Calculated properties

Q: What does GGA-PBEsol give for an α-In2Se3-type monolayer of In2S3 (in a form with sixfold metals and the middle anion off-centre, on its own relaxed lattice) (remark: not checked against measurements)?
A: The total energy referenced to the polar state is -54.98 meV per 5-atom cell.

Q: What does r²SCAN give for single-layer α-In2Se3-structured In2Se2Te with atomic planes Se/In/Te/In/Se from the bottom up (in a form with sixfold metals and the middle anion centred (AbCaB), on its own relaxed lattice) (remark: not checked against measurements)?
A: The total energy referenced to the polar state is 39.68 meV per 5-atom cell.

Task: estimate the DFT-LDA result for AlGaSeTe2 monolayer (α-In2Se3 type, Te-Al-Se-Ga-Te bottom to top) (the polar form is the one with its fourfold metal below, in a form with one metal between sixfold and fourfold, on the polar form's lattice) (remark: not checked against measurements; the gap closes away from the polar form, so it's sensitive to the k-mesh; the polar form is unstable).
Answer: total energy referenced to the polar state 27.03 meV per 5-atom cell

Q: What does r²SCAN give for a single layer of Al2Se3 adopting an α-In2Se3-type lattice (in a form that is polar, but stacked as AbBaC, on the polar form's lattice) (remark: not checked against measurements)?
A: The total energy referenced to the polar state is 0.03 meV per 5-atom cell.

Q: What does r2SCAN+rVV10 give for monolayer AlInTe3 in the α-In2Se3 structure with atomic sequence Te–Al–Te–In–Te from bottom to top (reversed polarity, variable cell, referenced to the polar form with the fourfold metal below) (remark: not checked against measurements)?
A: The total energy referenced to the polar state is 55.32 meV per 5-atom cell.

Task: estimate the HSE06 on r2SCAN+rVV10 geometries result for 1L Ga2Se2Te (α-In2Se3 prototype, bottom→top Se-Ga-Se-Ga-Te) (reversed polarity (4-fold metal at top), cell clamped to the polar one (4-fold metal at bottom)) (remark: not checked against measurements).
Answer: total energy referenced to the polar state 30.50 meV per 5-atom cell and step in the planar-averaged electrostatic potential, upper vacuum minus lower 1.500 V